Simulation summary

tetragonal intermetallic RuRh2Zn (P4/mmm) | r²SCAN | phonon-induced electrical resistivity parallel to the basal plane at room temperature: 10.24 μΩ·cm | c-axis resistivity due to electron-phonon scattering at room temperature: 13.53 μΩ·cm | electron-phonon coupling constant λ: 0.322 | electronic mean free path at room temperature: 9.477 nm
tetragonal magnesium lanthanum silicide (Mg4LaSi3) (P4/mmm) | r²SCAN | phonon-induced electrical resistivity parallel to the basal plane at room temperature: 41.74 μΩ·cm | c-axis resistivity due to electron-phonon scattering at room temperature: 19.05 μΩ·cm | electron-phonon coupling constant λ: 0.268 | electronic mean free path at room temperature: 9.666 nm
YSc3C2Se2 (P3m1), on the lattice of YSc3C2S2 | GGA-PBEsol (remark: doubtful) | phonon-induced electrical resistivity parallel to the basal plane at room temperature: 34.97 μΩ·cm | c-axis resistivity due to electron-phonon scattering at room temperature: 83.33 μΩ·cm | electron-phonon coupling constant λ: 0.170 | electronic mean free path at room temperature: 14.33 nm
hexagonal nickel tin antimonide (Ni2SnSb) (P-6m2), +2.4% (0001) biaxial strain, out-of-plane dimension fixed | r²SCAN | phonon-induced electrical resistivity parallel to the basal plane at room temperature: 6.857 μΩ·cm | c-axis resistivity due to electron-phonon scattering at room temperature: 17.36 μΩ·cm | electron-phonon coupling constant λ: 0.280 | electronic mean free path at room temperature: 12.36 nm
Ir2B (P63/mmc) | GGA-PBEsol | phonon-induced electrical resistivity parallel to the basal plane at room temperature: 9.379 μΩ·cm | c-axis resistivity due to electron-phonon scattering at room temperature: 18.24 μΩ·cm | electron-phonon coupling constant λ: 0.564 | electronic mean free path at room temperature: 5.889 nm
CaNi2Ge2 (I4/mmm) | GGA-PBEsol | phonon-induced electrical resistivity parallel to the basal plane at room temperature: 18.68 μΩ·cm | c-axis resistivity due to electron-phonon scattering at room temperature: 15.61 μΩ·cm | electron-phonon coupling constant λ: 0.410 | electronic mean free path at room temperature: 6.079 nm
tetragonal CaMgSi2Al (I-4m2), using the CaMgGa2Al cell parameters | GGA-PBEsol | phonon-induced electrical resistivity parallel to the basal plane at room temperature: 42.75 μΩ·cm | c-axis resistivity due to electron-phonon scattering at room temperature: 14.47 μΩ·cm | electron-phonon coupling constant λ: 0.559 | electronic mean free path at room temperature: 6.161 nm
trigonal strontium lanthanum copper phosphide (SrLaCu2P2) (P-3m1), using the SrLaPt2P2 cell parameters | r²SCAN | phonon-induced electrical resistivity parallel to the basal plane at room temperature: 53.96 μΩ·cm | c-axis resistivity due to electron-phonon scattering at room temperature: 685.0 μΩ·cm | electron-phonon coupling constant λ: 0.393 | electronic mean free path at room temperature: 4.213 nm
hexagonal ordered Cd2PdGa0.5Al0.5 (P-6m2), using the Mg4Pd2GaAl cell parameters | GGA-PBEsol | phonon-induced electrical resistivity parallel to the basal plane at room temperature: 6.234 μΩ·cm | c-axis resistivity due to electron-phonon scattering at room temperature: 17.38 μΩ·cm | electron-phonon coupling constant λ: 0.259 | electronic mean free path at room temperature: 17.73 nm
tetragonal strontium magnesium zinc silicide (SrMgZnSi2) (I-4m2) | r²SCAN | phonon-induced electrical resistivity parallel to the basal plane at room temperature: 44.52 μΩ·cm | c-axis resistivity due to electron-phonon scattering at room temperature: 40.77 μΩ·cm | electron-phonon coupling constant λ: 0.254 | electronic mean free path at room temperature: 10.43 nm
Ti4C (I41/amd) | GGA-PBEsol (remark: doubtful) | phonon-induced electrical resistivity parallel to the basal plane at room temperature: 192.1 μΩ·cm | c-axis resistivity due to electron-phonon scattering at room temperature: 106.5 μΩ·cm | electron-phonon coupling constant λ: 0.979 | electronic mean free path at room temperature: 0.959 nm
rhombohedral Zr2CO (R-3m), -0.5% strain applied along the [0001] axis | r²SCAN | phonon-induced electrical resistivity parallel to the basal plane at room temperature: 12.99 μΩ·cm | c-axis resistivity due to electron-phonon scattering at room temperature: 42.36 μΩ·cm | electron-phonon coupling constant λ: 0.478 | electronic mean free path at room temperature: 7.522 nm
tetragonal calcium gallium nitride (CaGaN) (P4/nmm) | r²SCAN | phonon-induced electrical resistivity parallel to the basal plane at room temperature: 9.797 μΩ·cm | c-axis resistivity due to electron-phonon scattering at room temperature: 85.56 μΩ·cm | electron-phonon coupling constant λ: 0.283 | electronic mean free path at room temperature: 18.08 nm
tetragonal intermetallic V2AgCu (P4mm) | r²SCAN | phonon-induced electrical resistivity parallel to the basal plane at room temperature: 54.75 μΩ·cm | c-axis resistivity due to electron-phonon scattering at room temperature: 85.60 μΩ·cm | electron-phonon coupling constant λ: 1.182 | electronic mean free path at room temperature: 1.726 nm
rhombohedral intermetallic SrPd2In (R-3m) | r²SCAN | phonon-induced electrical resistivity parallel to the basal plane at room temperature: 7.291 μΩ·cm | c-axis resistivity due to electron-phonon scattering at room temperature: 28.95 μΩ·cm | electron-phonon coupling constant λ: 0.330 | electronic mean free path at room temperature: 11.90 nm
hexagonal titanium molybdenum silicide (TiMoSi) (P-62m) | r²SCAN (remark: doubtful) | phonon-induced electrical resistivity parallel to the basal plane at room temperature: 260.0 μΩ·cm | c-axis resistivity due to electron-phonon scattering at room temperature: 80.39 μΩ·cm | electron-phonon coupling constant λ: 1.357 | electronic mean free path at room temperature: 1.100 nm
Zr2CN (I41/amd) | GGA-PBEsol | phonon-induced electrical resistivity parallel to the basal plane at room temperature: 11.22 μΩ·cm | c-axis resistivity due to electron-phonon scattering at room temperature: 17.50 μΩ·cm | electron-phonon coupling constant λ: 0.407 | electronic mean free path at room temperature: 9.770 nm
tetragonal intermetallic LaAuZnGa2 (I-4m2), using the LaCuZnGa2 cell parameters | r²SCAN | phonon-induced electrical resistivity parallel to the basal plane at room temperature: 15.47 μΩ·cm | c-axis resistivity due to electron-phonon scattering at room temperature: 12.29 μΩ·cm | electron-phonon coupling constant λ: 0.387 | electronic mean free path at room temperature: 9.937 nm
tetragonal intermetallic BaMgAl3 (I-4m2) | r²SCAN | phonon-induced electrical resistivity parallel to the basal plane at room temperature: 18.86 μΩ·cm | c-axis resistivity due to electron-phonon scattering at room temperature: 43.22 μΩ·cm | electron-phonon coupling constant λ: 0.309 | electronic mean free path at room temperature: 10.55 nm
rhombohedral intermetallic LaAuCuGa (R3m), using the LaNiCuGa cell parameters | GGA-PBEsol | phonon-induced electrical resistivity parallel to the basal plane at room temperature: 36.93 μΩ·cm | c-axis resistivity due to electron-phonon scattering at room temperature: 134.3 μΩ·cm | electron-phonon coupling constant λ: 1.103 | electronic mean free path at room temperature: 3.735 nm
trigonal strontium nickel arsenide (SrNi2As2) (P-3m1) | GGA-PBEsol | phonon-induced electrical resistivity parallel to the basal plane at room temperature: 14.42 μΩ·cm | c-axis resistivity due to electron-phonon scattering at room temperature: 28.69 μΩ·cm | electron-phonon coupling constant λ: 0.319 | electronic mean free path at room temperature: 7.918 nm
tetragonal intermetallic AgCuAl2 (I-4m2), using the AgCuZn2 cell parameters | GGA-PBEsol | phonon-induced electrical resistivity parallel to the basal plane at room temperature: 7.715 μΩ·cm | c-axis resistivity due to electron-phonon scattering at room temperature: 10.06 μΩ·cm | electron-phonon coupling constant λ: 0.403 | electronic mean free path at room temperature: 11.03 nm
trigonal magnesium lanthanum copper germanide (MgLaCu2Ge2) (P-3m1) | r²SCAN | phonon-induced electrical resistivity parallel to the basal plane at room temperature: 22.87 μΩ·cm | c-axis resistivity due to electron-phonon scattering at room temperature: 22.63 μΩ·cm | electron-phonon coupling constant λ: 0.360 | electronic mean free path at room temperature: 8.002 nm
hexagonal LaSi2 (lanthanum disilicide) (P63mc) | r²SCAN | phonon-induced electrical resistivity parallel to the basal plane at room temperature: 25.46 μΩ·cm | c-axis resistivity due to electron-phonon scattering at room temperature: 46.45 μΩ·cm | electron-phonon coupling constant λ: 0.510 | electronic mean free path at room temperature: 5.339 nm [measured: LaSi2 (I41/amd): resistivity = 236 μΩ cm (293 K), resistivity = 274 μΩ cm (298 K)]